{"formula": "amorphous InGaZnO4 of low density (4.75 g/cm³)", "case": "Ga atom (bonded to 4 O; 3.32 Å from the defect) at an O vacancy (charge +2; the missing O was bonded to 3 In; nearest metals In at 2.2 Å, In at 2.3 Å, In at 2.6 Å, Ga at 3.3 Å and Zn at 3.7 Å)", "xc": "r²SCAN", "remark": "such values missed their lab check; a learned potential made the glass; includes a lasting rearrangement of the glass", "⁷¹Ga NMR quadrupolar coupling parameter C_Q [MHz]": -10.0, "quadrupole asymmetry parameter η": 0.66}
{"formula": "Pt6 cluster adsorbed on graphene", "case": "most favorable adsorption geometry found, cluster unreacted with the surface", "xc": "GGA-PBEsol", "remark": "the same calculation in r2SCAN+rVV10 missed its lab check; a cluster changed between flat and heaped in this method; the flat form isn't level", "energy gain per atom on clustering of isolated adatoms (positive if clustering is favorable) [eV]": 1.95, "energy to remove one atom from the cluster as an isolated adatom [eV]": 2.98, "excess energy per atom relative to the bulk metal [eV]": 2.35, "energy cost of dividing into two surface-bound clusters with 4 and 2 atoms [eV]": 4.26, "energy cost of dividing into two surface-bound clusters with 3 and 3 atoms [eV]": 3.60}
{"formula": "solid Zn4(C4H10NO)3(OMe)(Me)4 (C4H10NO has SMILES CCN([O-])CC)", "case": "molecular crystal, space group R3, 1 formula unit per primitive cell", "xc": "rev-vdW-DF2", "density [g cm⁻³]": 1.576, "lattice constant a [Å]": 11.337, "lattice constant c [Å]": 17.528, "lowest zone-center optical phonon frequency [cm^-1]": 32}
{"formula": "ferroelectric LiTaO3", "case": "Ru_i", "xc": "DD-RSH-CAM", "remark": "a lower state may be missing; a further charge may be stable; the carriers may be the host's own; a charge may not be stable; this method missed its lab check", "highest stable charge state [e]": 6}
{"formula": "β-Si3N4(0001) with 6.0 NH2 and 6.0 NH per nm²", "case": "band of the symmetric C-H stretch of CH3 bonded to C (3 modes per cell) at the reacting site after the step N-H* + Hf(NEtMe)4 → N-Hf(NEtMe)3* + HNEtMe, 1.5 nm² cell", "xc": "r2SCAN+rVV10", "remark": "such values missed their lab check in r2SCAN+rVV10; the product may have lower forms", "harmonic freq. (intensity-weighted avg.) [cm^-1]": 3007, "ν_anh (Morse estimate) [cm^-1]": 2878, "harmonic frequency ω of the deuterated analog (D for H) [cm^-1]": 2161}
{"formula": "In at the Cu/TiN coincidence phase boundary with (111) planes facing each other and N-terminated TiN", "case": "0.66 nm² of interface per solute atom, surface cell ratio 4:3, relative rotation 30°, residual TiN strain -2.4% / -2.4%", "xc": "RPBE", "remark": "not checked against measurements; an idealized interface, with no sites tried inside the TiN", "E_seg,min (from a bulk Cu substitutional site, negative if bound) [eV]": -0.05}
{"formula": "interstitial Mo atom in a-SiC:H with 42% H", "case": "EF = E_CBM − Eg/2", "xc": "PBEsol on r2SCAN geometries", "remark": "not checked against measurements; the glass is a bond-switching model; no lower charge was tried", "energetically favored charge state [e]": 0.00}
{"formula": "iron atom replacing molybdenum in a free-standing 2H-MoSe2 monolayer", "xc": "r2SCAN+rVV10 + SOC", "remark": "such values missed their lab check", "transition level ε(+/2+) measured from the VBM [eV]": -0.62, "transition level ε(+/2+) measured down from the CBM [eV]": 2.08, "vacuum-aligned ε(+2/+1) [eV]": -6.10, "transition level ε(0/+) measured from the VBM [eV]": 0.18, "transition level ε(0/+) measured down from the CBM [eV]": 1.28, "vacuum-aligned ε(+1/0) [eV]": -5.30}
{"formula": "clean NiSi(010) (Pnma setting, b the shortest axis)", "case": "surface Si atom (bonded to 6 Ni, and to Ti of the adsorbate; 1.4 Å below the adsorbate-free surface's top heavy atom) beside reacted TiCl4 (split into Cl3Ti (on Ni and Si) and Cl (on Si)), at a coverage of 0.89/nm²", "xc": "r2SCAN on r2SCAN+rVV10 geometries", "remark": "the thin slab distorts; the surface is metastable, as it has a lower form; other products may be lower", "ground-state q_Bader(Si) [e]": 0.28, "atoms-in-molecules (AIM) charge on Si with the core vacancy present and its charge counted [e]": -0.47}
{"formula": "isolated system of one neutral oxygen atom and one neutral neon atom", "case": "lowest-energy state found, zero impact parameter, as a function of c.m. collision energy", "xc": "scalar-relativistic r2SCAN", "remark": "not checked against measurements", "distance of closest approach at 1 eV [angstrom]": 1.743, "distance of closest approach at 3 eV [angstrom]": 1.497, "distance of closest approach at 10 eV [angstrom]": 1.080, "distance of closest approach at 30 eV [angstrom]": 0.843, "distance of closest approach at 100 eV [angstrom]": 0.628, "distance of closest approach at 300 eV [angstrom]": 0.4512}
{"formula": "the gas-phase reaction Ga(OMe)3 + H2O → Ga(OH)(OMe)2 + MeOH", "xc": "ωB97M(2)//PBE0-D3(BJ)", "remark": "not checked against measurements; the saddle lies below the separated products; the reactants first form a complex; the barrier from the reactants' complex may be much higher", "one-step enthalpic barrier at 298 K, measured from the isolated reactants [kJ/mol]": -33.2}
{"formula": "oxygen interstitial defect in a-In-Zn-O, In/Zn = 1/3", "case": "charge -2, as an oxide ion, with O bonded to Zn at 1.89 Å, In at 2.11 Å, In at 2.13 Å, Zn at 2.14 Å", "xc": "r²SCAN", "remark": "a learned potential made the glass", "highest harmonic frequency from a partial Hessian of the defect atoms only [cm^-1]": 552, "net Bader charge of that oxygen atom [e]": -1.29}
{"formula": "initially adsorbate-free Cu(110) slab with Cl added at an areal density of 1.4 nm⁻²", "case": "recoil ejection of Cl from the surface, outermost Cl atom with 2 Cl-Cu bonds to the surface, recoil along the outward surface normal, 0.72 nm² cell, 0 K", "xc": "RPBE on r2SCAN geometries", "remark": "the same calculation in r2SCAN missed its lab check on differences between elements' cohesive energies", "single-point removal energy of neutral Cl with no geometry optimization [eV]": 3.20}
{"formula": "organosilicate glass (SiCOH) with CH3/Si = 2/3 (Si27C18O45H54 model)", "case": "reaction Si-CH3 + H2O → Si-OH + CH4 of one molecule with one Si-CH3 bond, one representative site, d(Si–C) = 1.84 Å, attacked Si bound to 3 O + 1 C, leaving C to 3 H + 1 Si, ∠Si–C–X = 109°, 110°, 113°", "xc": "PBE0-D3(BJ) on r2SCAN+rVV10 geometries", "remark": "not checked against measurements; the glass is a bond-switching model", "energy of the pre-reaction complex relative to the gas-phase molecule and the bare glass [eV]": -0.34}
{"formula": "amorphous 1:2:1 indium-gallium-zinc oxide", "case": "12 O atoms (those within 4 Å of the defect) at an O vacancy holding one H (charge -1; as H on metal; the missing O was bonded to 1 In, 2 Ga and 1 Zn; nearest metals Zn at 1.8 Å, In at 2.2 Å, Ga at 2.4 Å, Ga at 3.1 Å and Zn at 3.4 Å)", "xc": "r²SCAN", "remark": "not checked against measurements; a learned potential made the glass; it may ionize in a larger cell; metals trap two of the electrons, and in HSE06 such forms are almost never as stable as charge +1; without the cell's charged background, about 0.2 eV higher per unit of positive charge", "average initial-state O 1s BE shift vs. the same atoms in the defect-free cell [eV]": 0.04}
{"formula": "NH3 adsorbate on a GaN(10-10) slab whose top Ga each carry one F and whose top N each carry one H", "case": "undissociated, 1.01 molecules/nm²", "xc": "RPBE-D3//r2SCAN+rVV10", "remark": "not checked against measurements", "binding energy to the surface (negative if bound) [eV]": -0.64}